Crystal	Space group	System	Theory	Remark	Highest zone-center phonon [cm⁻¹]
ZnSiN₂	R3m, No. 160	(0001) biaxial strain, ε = +0.8%	PET-MAD-S 1.6+D3(BJ) (machine-learned potential)	without LO-TO splitting	1020